Task: estimate the ωB97M-V//ωB97X-D3(BJ) result for gaseous Cr(CO)5(NH3) (name: amminepentacarbonylchromium).
Answer: C(2p) character of the attached electron's orbital after anion fragmentation 39 %, Cr(3d) character of the attached electron's orbital after anion fragmentation 29 %, O(2p) character of the attached electron's orbital after anion fragmentation 19 %, proportion of the fragmented anion's extra-electron orbital not accounted for by shells occupied in the isolated atoms 5 % and rms radius of the added electron's orbital after fragmentation of the anion 2.0 Å